First-principles data

According to r²SCAN, TiTaMoRu (F-43m) has a R(450 nm) of 56 %, a R(550 nm) of 59 %, a R(633 nm) of 62 % and a R(650 nm) of 60 %.
At the r²SCAN level, Ca4C3S (P1) shows a R(450 nm) of 27 %, a R(550 nm) of 25 %, a R(633 nm) of 23 % and a R(650 nm) of 24 %.
According to r²SCAN, CaAgGa2 (Pnma) has a R(450 nm) of 61 %, a R(550 nm) of 58 %, a R(633 nm) of 53 % and a R(650 nm) of 53 %.
According to r²SCAN+rVV10, rock-salt lanthanum monosulphide (Fm-3m) has a R(450 nm) of 25 %, a R(550 nm) of 28 %, a R(633 nm) of 65 % and a R(650 nm) of 68 %.
At the r²SCAN level, Ra2YIrO6 (Fm-3m) shows a R(450 nm) of 22 %, a R(550 nm) of 19 %, a R(633 nm) of 18 % and a R(650 nm) of 17 %.
At the r²SCAN level, ScNb2Si2 (P4/mbm) shows a R(450 nm) of 50 %, a R(550 nm) of 52 %, a R(633 nm) of 52 % and a R(650 nm) of 52 %.
According to r²SCAN, Zr5Ge3Si (P63/mcm) has a R(450 nm) of 46 %, a R(550 nm) of 51 %, a R(633 nm) of 53 % and a R(650 nm) of 53 %.
At the r²SCAN level, Zr6TiAs2 (P-62m) shows a R(450 nm) of 47 %, a R(550 nm) of 60 %, a R(633 nm) of 60 % and a R(650 nm) of 60 %.
At the r²SCAN level, Zr4Rh12P (Im-3m) shows a R(450 nm) of 57 %, a R(550 nm) of 57 %, a R(633 nm) of 54 % and a R(650 nm) of 53 %.
According to r²SCAN, Cu7Zn (Fm-3m) has a R(450 nm) of 57 %, a R(550 nm) of 69 %, a R(633 nm) of 79 % and a R(650 nm) of 82 %.
According to r²SCAN, Mg2PdAu4 (I4/mmm) has a R(450 nm) of 61 %, a R(550 nm) of 63 %, a R(633 nm) of 69 % and a R(650 nm) of 70 %.
According to r²SCAN, Rh4PtGa5 (P4/mmm) has a R(450 nm) of 45 %, a R(550 nm) of 45 %, a R(633 nm) of 49 % and a R(650 nm) of 51 %.
According to r²SCAN, Pd9InGa2 (P4/mmm) has a R(450 nm) of 60 %, a R(550 nm) of 67 %, a R(633 nm) of 66 % and a R(650 nm) of 65 %.
At the r²SCAN level, Nb2Pd9Bi (P4/mmm) shows a R(450 nm) of 58 %, a R(550 nm) of 62 %, a R(633 nm) of 62 % and a R(650 nm) of 61 %.
According to r²SCAN, Y5ZrRu6 (Immm) has a R(450 nm) of 36 %, a R(550 nm) of 44 %, a R(633 nm) of 49 % and a R(650 nm) of 49 %.
According to r²SCAN, MgPd6Ga5 (Cmmm) has a R(450 nm) of 35 %, a R(550 nm) of 47 %, a R(633 nm) of 69 % and a R(650 nm) of 73 %.
At the r²SCAN level, Sc3RhAl2 (P4/mmm) shows a R(450 nm) of 49 %, a R(550 nm) of 58 %, a R(633 nm) of 58 % and a R(650 nm) of 58 %.
At the r²SCAN level, Ca2RhCu3 (R-3m) shows a R(450 nm) of 60 %, a R(550 nm) of 63 %, a R(633 nm) of 64 % and a R(650 nm) of 63 %.
According to r²SCAN, FeCo (Cmmm) has a R(450 nm) of 50 %, a R(550 nm) of 52 %, a R(633 nm) of 52 % and a R(650 nm) of 53 %.
According to r²SCAN, CaGaAl (P-6m2) has a R(450 nm) of 41 %, a R(550 nm) of 63 %, a R(633 nm) of 68 % and a R(650 nm) of 67 %.
According to r²SCAN, SrLaAu (Cmcm) has a R(450 nm) of 52 %, a R(550 nm) of 64 %, a R(633 nm) of 65 % and a R(650 nm) of 65 %.
At the r²SCAN level, SrPd7Sn2P2 (C2/m) shows a R(450 nm) of 40 %, a R(550 nm) of 48 %, a R(633 nm) of 49 % and a R(650 nm) of 50 %.
At the r²SCAN level, Co2Al (Cmcm) shows a R(450 nm) of 46 %, a R(550 nm) of 50 %, a R(633 nm) of 54 % and a R(650 nm) of 55 %.
At the r²SCAN level, Ca2Pt2AsP (Pmc21) shows a R(450 nm) of 46 %, a R(550 nm) of 45 %, a R(633 nm) of 47 % and a R(650 nm) of 47 %.